Simulation summary

Within r2SCAN with semicore states, a Ga atom (bonded to 5 O at 1.89 to 2.01 Å) in a-InGaZnO4 (low density, 5.53 g/cc) (defect-free quenched configuration #6) (remark: such values missed their lab check; a learned potential made the glass) is found to have a NQCC C_Q for Ga-71 of -8.4 MHz.
Within r2SCAN, a Ga atom (bonded to 4 O; 3.78 Å from the defect) at an O vacancy holding one H (charge -1; as H on metal; the missing O was bonded to 2 Ga and 2 Zn; nearest metals Ga at 1.5 Å, Ga at 1.6 Å, Zn at 1.9 Å, Zn at 2.4 Å and Zn at 2.9 Å) in non-crystalline Ga-Zn oxide of metal composition Ga:Zn = 1:1 (remark: such values missed their lab check; a learned potential made the glass; metals trap two of the electrons, and in HSE06 such forms are almost never as stable as charge +1) is found to have a NQCC C_Q for Ga-71 of -15.4 MHz and a quadrupolar asymmetry of 0.78.
A Ga atom (bonded to 4 O; 2.44 Å from the defect) at an O vacancy holding one H (charge -1; as H on metal; the missing O was bonded to 2 In and 2 Ga; nearest metals In at 1.5 Å, Zn at 1.7 Å, In at 2.3 Å, Ga at 2.8 Å and Ga at 3.7 Å) in amorphous In-Ga-Zn oxide (In:Ga:Zn = 4:2:3) was studied in r2SCAN (remark: such values missed their lab check; a learned potential made the glass; metals trap two of the electrons, and in HSE06 such forms are almost never as stable as charge +1), where its NQCC C_Q for Ga-71 equals 19.6 MHz and its quadrupolar asymmetry equals 0.25.
Within LAK on r2SCAN geometries, a Ga atom (bonded to 6 O at 1.91 to 2.24 Å) in non-crystalline In-Ga oxide of metal composition In:Ga = 1:5 (defect-free quenched configuration #2) (remark: such values missed their lab check; a learned potential made the glass) is found to have a NQCC C_Q for Ga-71 of -11.7 MHz.
Within r2SCAN with semicore states, a Ga atom (bonded to 5 O at 1.89 to 1.95 Å) in glassy Ga2O3 (defect-free quenched configuration #1) (remark: such values missed their lab check; a learned potential made the glass) is found to have a NQCC C_Q for Ga-71 of 13.6 MHz.
Within r2SCAN, a Ga atom (bonded to 6 O; 2.51 Å from the defect) at interstitial H (charge +1; as a hydroxyl; nearest metals Ga at 2.5 Å, Ga at 2.5 Å, Ga at 2.7 Å, Ga at 3.3 Å and Ga at 3.5 Å) in amorphous In-Ga oxide (In:Ga = 1:2) (remark: such values missed their lab check; a learned potential made the glass) is found to have a NQCC C_Q for Ga-71 of 7.8 MHz and a quadrupolar asymmetry of 0.17.
Within HSE06 on r2SCAN geometries, a Ga atom (bonded to 4 O; to 5 O without the defect; 2.46 Å from the defect) at an O vacancy holding one H (charge +1; as H on metal; the missing O was bonded to 1 In, 1 Ga and 2 Zn; nearest metals Zn at 2.0 Å, Zn at 2.0 Å, In at 2.2 Å, Ga at 2.5 Å and Zn at 3.4 Å) in amorphous In-Ga-Zn oxide (In:Ga:Zn = 1:1:2) (remark: such values missed their lab check; a learned potential made the glass) is found to have a NQCC C_Q for Ga-71 of -18.0 MHz.
A Ga atom (bonded to 4 O at 1.82 to 1.88 Å) (the lower in coupling of 2 such) in non-crystalline Ga-Zn oxide of metal composition Ga:Zn = 1:2 (defect-free quenched configuration #2) was studied in r2SCAN with semicore states (remark: such values missed their lab check; a learned potential made the glass), where its NQCC C_Q for Ga-71 equals 8.8 MHz.
Within LAK on r2SCAN geometries, a Ga atom (bonded to 5 O; 3.84 Å from the defect) at an O vacancy holding two H (charge +2; as one H on metal and a hydroxyl; the missing O was bonded to 3 Ga; nearest metals Ga at 1.6 Å, Ga at 2.0 Å, Ga at 2.3 Å, Zn at 3.1 Å and Ga at 3.2 Å) in non-crystalline Ga-Zn oxide of metal composition Ga:Zn = 2:1 (remark: such values missed their lab check; a learned potential made the glass) is found to have a NQCC C_Q for Ga-71 of -18.9 MHz.
A Ga atom (bonded to 5 O at 1.86 to 2.11 Å) in amorphous In-Ga-Zn oxide (In:Ga:Zn = 2:2:1) (defect-free, quenched sample 3) was studied in HSE06 on r2SCAN geometries (remark: such values missed their lab check; a learned potential made the glass), where its NQCC C_Q for Ga-71 equals 19.8 MHz.
Within LAK on r2SCAN geometries, a Ga atom (bonded to 4 O; to 5 O without the defect; 2.72 Å from the defect) at an O vacancy (charge 0; the missing O was bonded to 1 In and 3 Ga; nearest metals In at 1.5 Å, Ga at 1.6 Å, Ga at 2.7 Å, Ga at 2.7 Å and Ga at 3.1 Å) in non-crystalline In-Ga oxide of metal composition In:Ga = 1:1 (remark: such values missed their lab check; a learned potential made the glass; includes a lasting rearrangement of the glass; the sign means little, as η is near 1) is found to have a NQCC C_Q for Ga-71 of 15.2 MHz.
Within r2SCAN, a Ga atom (bonded to 4 O; 2.66 Å from the defect) at an O vacancy holding one H (charge +1; as H on metal; the missing O was bonded to 1 In, 1 Ga and 1 Zn; nearest metals Zn at 1.8 Å, In at 2.2 Å, Ga at 2.7 Å, Zn at 3.3 Å and Zn at 3.7 Å) in amorphous mixed oxide of indium, gallium and zinc in the atomic proportions 1:3:2 (remark: such values missed their lab check; a learned potential made the glass) is found to have a NQCC C_Q for Ga-71 of 18.7 MHz and a quadrupolar asymmetry of 0.59.